Calculated properties

| Formula | Space group | System | Theory | Remark | Result | experimental value |
|---|---|---|---|---|---|---|
| CuGaTeS | Cc | - | hybrid DFT (HSE06) | - | magnetic moment 0.0 μ_B/atom | - |
| zirconium tungsten oxide ZrWO4 | I41/amd | - | DFT (r2SCAN) | - | site magnetic moment (max.) 1.07 μ_B; volume magnetization μ0M 0.00 T; energy gain of the FM state over the most stable alternative spin configuration -4 meV per magnetic atom | - |
| hafnium tungsten nitride Hf3WN4 | Pm-3m | - | DFT (r2SCAN) | - | modulus of rigidity 138 GPa; Young's modulus (Y) 358 GPa | - |
| TaMn2B4 | Immm | u: 5.8, j: 0.64, double counting: fixed, bands: pbesol, kelvin: 510 | PBEsol+DMFT at 510 K with U = 5.8 eV, J = 0.64 eV and a fixed double counting | - | smaller of the magnetic-ion shares of the valence and conduction band edge states in DMFT, taken as 0 when no gap exists or a wide band sets it 0.00 % | - |
| Li4Cr2Si3O10 | C2/c | - | r2SCAN+U | - | mean atomic volume 11 Å³ per atom | - |
| AgNbF6 | P42/mcm | - | hybrid DFT (HSE06) | - | computed minimum direct band gap 4.56 eV | - |
| La5Ti2O12 | C2/m | - | DFT (r2SCAN) | - | formation energy per atom -3.5 eV atom⁻¹ | - |
| AlGeTe | R-3m | - | DFT (r2SCAN) | - | formation energy per atom -0.4 eV atom⁻¹ | - |
| intermetallic Ru4Ir5 (301) | I4/mmm | - | DFT (r2SCAN) | - | surface formation energy 2.6 J m-2 | - |
| Ba2CuO2Br | R-3m | - | r2SCAN+rVV10 | - | K0 48 GPa | - |
| wolframite-type MgWO4 | P2/c | - | DD-r2SCANH with spin-orbit coupling | - | computed bandgap 5.9 eV | band gap 4.06 eV (wolframite, direct, optical absorption) |
| Nb2Se2S | P21/m | - | DFT (r2SCAN) | the magnetic order is undecided | site magnetic moment (max.) 0.07 μ_B; volume magnetization μ0M 0.01 T; absolute value of the spin polarization at EF 6 %; energy gain of the FM state over the most stable alternative spin configuration 2 meV per magnetic atom | - |